Computed values

PET-MAD-S 1.6 (machine-learned potential) run on Sr2Pt4AgAs3 (P-4m2) finished: average volume per atom = 20 Å^3/atom
GGA-PBEsol run on Tl2MnSiTe4 (I-42m) finished: average volume per atom = 29 Å^3/atom
MS1 run on Pt2CoAl4 (P4/mmm) finished: average volume per atom = 15 Å^3/atom
GGA-PBEsol run on Ti4TaC5 (I4/m) finished: average volume per atom = 10 Å^3/atom